First-principles data

crystal  symmetry  system  method  remark  result
Si substituting for Co at the coincidence interface of B20 CoSi(001) with TiN(001)  -  replacing the most compressed Co, coverage one antisite atom per 0.77 nm², 4:9 matching of surface cells, rotation 0°, TiN strain -2.4% and -2.4%  r2SCAN meta-GGA  not checked against measurements; an idealized interface, with no sites tried inside the TiN; r2SCAN probably overstates its magnetism; the host has moments that may be an artifact; the interface was relaxed in a higher electronic state  impurity segregation energy with respect to a substitutional lattice site in bulk CoSi (negative if bound) -0.19 eV
C  Fd-3m  Be on C's site next to Si on C's site, charge -1, spin 1/2, about C3v symmetry, nucleus: Si with 3 C at 1.75 Å and 1 Be at 1.86 Å, part of the defect and with the most spin  PBEsol on HSE06 geometries  -  N↑ − N↓ in the atom's Voronoi cell 0.262 electrons
the aqueous cleavage of the B-O bond of B(OH)F-OSi(OH)3 (a cluster model of borosilicate glass) by H3PO4  -  3 further explicit waters, etchant at 1 mol/L, associative path  ωB97M-V/SMD//B3LYP-D4  this method missed its lab check  E_el(reactant complex) − E_el(separated reactants) -55.5 kJ/mol
GaN (gallium mononitride)  -  Cd_Ga-Cd_Ga pair, M_tot = 1 μ_B at q = -1, M_tot = 0 μ_B at q = -2  HSE06 hybrid DFT  the pair isn't bound at some charges; such energies were too low in their lab check  vertical optical emission energy, conduction band to defect, charge -1 before capture 1.47 eV; optical ionization energy (vertical) for electron detrapping from charge -2 2.26 eV; classical (Franck-Condon) emission energy for radiative hole capture at charge -2 0.96 eV; vertical photoionization energy for hole emission from charge state -1 1.74 eV
gas-phase dissociation Hf(NHMe)(NMe2)3⁻ → Hf(NHMe)(NMe2)2⁻ + NMe2  -  -  ωB97M-V//ωB97X-D3(BJ)  not checked against measurements; the ion is at best metastable  dissociation energy D_0 3.21 eV
Fe_5 cluster on the clean TaC(100) surface  -  lowest-energy structure lying parallel to the surface  r²SCAN+rVV10  -  minimum Fe-Fe interatomic distance in the cluster 2.41 Å; shortest interatomic distance to C in the surface 1.87 Å; total Bader charge of the cluster 0.65 e; net spin magnetisation of the cluster by Hirshfeld partitioning 15.2 μB; cluster–substrate binding energy excluding the relaxation of the detached cluster (positive = bound) 11.74 eV
densified amorphous SiO2  -  reaction Si-O + HCl → Si-Cl + H-O of one molecule with one Si-O bond, at the bond with the lowest transition state found  r²SCAN on r²SCAN+rVV10 geometries  barely checked against measurements; the glass is a bond-switching model; probably about 0.2 eV too low, to judge by coupled cluster on molecules; a higher saddle may lie on the way  E_a (from the molecule's lowest state next to the bond) 0.63 eV
reaction Cu(P(CH3)3)(acac)(g) + 2.806 Al(CH3)3(g) → CuAl2(s) + 0.8056 Al(acac)(CH3)2(g) + P(CH3)3(g) + 0.4861 CH2CCHCCH(g) + 7/18 CO(g) + 119/24 CH4(g)  -  acac: acetylacetonate  RPBE//rev-vdW-DF2  this method missed its lab check, putting depositions too far uphill  electronic energy of reaction -2.35 eV; reaction free energy at 200 °C with each gas at 1 bar -4.06 eV; reaction free energy at 300 °C with each gas at 1 bar -4.40 eV; reaction free energy at 400 °C with each gas at 1 bar -4.73 eV
monoclinic gallium sesquioxide  -  point defect Ag_Ga, charge -1, spin 1/2, on the Ga site with 6 O at a mean 2.00 Å, about C1 symmetry, nucleus: Ga with 6 O at 1.90 to 2.09 Å, 3.08 Å from the atom with the most spin  r²SCAN on HSE06 geometries  -  C_Q(⁶⁹Ga) 7.66 MHz; N↑ − N↓ in the atom's Voronoi cell -0.001 electrons
GaAl₇N₈  Cm  point defect Gd_Ga, atomically ordered alloy  r²SCAN with HSE06 band edges  -  maximum stable charge state 1 e; lowest stable charge state q 0.00 e
bare wurtzite ZnO(10-10)  -  surface Zn atom (bonded to 3 O, and to Cl of the adsorbate; 0.1 Å below the adsorbate-free surface's top heavy atom) beside the adsorbed product of the step Si2Cl6 → SiCl3* + SiCl3* (SiCl3 = trichlorosilyl), coverage 0.75 per nm²  r²SCAN+rVV10  the product may have lower forms  min. Zn-O bond distance 1.88 Å; maximum Zn–O bond length 1.98 Å; surface–adsorbate Zn–Cl bond length 2.42 Å
one bromine atom introduced into the amorphous Ru₅₀Ta₅₀ structure  -  in one cell, at the most stable site, with nearby atoms Ru 2.56, Ta 2.60, Ta 2.66, Ta 2.69, Ru 2.80, Ru 2.84, Ta 2.84, Ta 3.06 Å away, without zero-point energy  RPBE on rescaled r²SCAN geometries  not checked against measurements; a most stable site has a host atom moved to another place, and a lower one may have been missed; a learned potential made the glass  energy change per atom on dissolving from Br₂ gas into the most stable site 2.17 eV